Crystal & Symmetry & Functional & Result \\
\hline
Ni3RhAs8 & #10 & r²SCAN & number of electrons in occupied 3d states per Ni atom 8.7; occupied Ni 3d band center relative to the Fermi level -2.86 eV; number of electrons in occupied 4d states per Rh atom 8.2; occupied Rh 4d band center relative to the Fermi level -3.15 eV; number of electrons in occupied 4s states per As atom 1.7; occupied As 4s band center relative to the Fermi level -11.23 eV \\
Ta2CoIrSn2 & #6 & r²SCAN & number of electrons in occupied 5d states per Ta atom 3.9; barycentre of the filled part of the Ta 5d band referenced to the valence band edge Ev -2.08 eV; number of electrons in occupied 3d states per Co atom 8.0; barycentre of the filled part of the Co 3d band referenced to the valence band edge Ev -1.54 eV; number of electrons in occupied 5d states per Ir atom 8.0; barycentre of the filled part of the Ir 5d band referenced to the valence band edge Ev -3.13 eV \\
C13H16ClNOS & #2 & r²SCAN+rVV10 & number of electrons in occupied 2p states per N atom 2.8; barycentre of the filled part of the N 2p band referenced to the valence band edge Ev -6.05 eV; number of electrons in occupied 3p states per S atom 3.5; barycentre of the filled part of the S 3p band referenced to the valence band edge Ev -3.65 eV; number of electrons in occupied 3p states per Cl atom 5.7; barycentre of the filled part of the Cl 3p band referenced to the valence band edge Ev -0.37 eV \\
CaIr4P3 & #123 & r²SCAN & number of electrons in occupied 5d states per Ir atom 8.0; occupied Ir 5d band center relative to the Fermi level -4.13 eV; number of electrons in occupied 3p states per P atom 3.5; occupied P 3p band center relative to the Fermi level -6.56 eV \\
Sc2IBr2 & C2/m & r²SCAN+rVV10 & number of electrons in occupied 3d states per Sc atom 1.8; barycentre of the filled part of the Sc 3d band referenced to the valence band edge Ev -1.97 eV; number of electrons in occupied 5p states per I atom 5.3; barycentre of the filled part of the I 5p band referenced to the valence band edge Ev -4.12 eV; number of electrons in occupied 4p states per Br atom 5.4; barycentre of the filled part of the Br 4p band referenced to the valence band edge Ev -4.60 eV \\
KMn5Se8 & #12 & r²SCAN & number of electrons in occupied 3p states per K atom 6.0; occupied K 3p band center relative to the Fermi level -14.48 eV; number of electrons in occupied 3d states per Mn atom 5.3; occupied Mn 3d band center relative to the Fermi level -3.61 eV; number of electrons in occupied 4p states per Se atom 4.8; occupied Se 4p band center relative to the Fermi level -3.15 eV \\
Gd3WO6(BO3) & #173 & r²SCAN & number of electrons in occupied 2p states per B atom 1.0; barycentre of the filled part of the B 2p band referenced to the valence band edge Ev -4.34 eV; number of electrons in occupied 2p states per O atom 4.9; barycentre of the filled part of the O 2p band referenced to the valence band edge Ev -2.16 eV \\
KGd(SO4)2 & #2 & r²SCAN & number of electrons in occupied 3p states per K atom 6.0; barycentre of the filled part of the K 3p band referenced to the valence band edge Ev -10.82 eV; number of electrons in occupied 5d states per Gd atom 1.1; barycentre of the filled part of the Gd 5d band referenced to the valence band edge Ev -4.16 eV; number of electrons in occupied 4f states per Gd atom 7.1; barycentre of the filled part of the Gd 4f band referenced to the valence band edge Ev -2.64 eV \\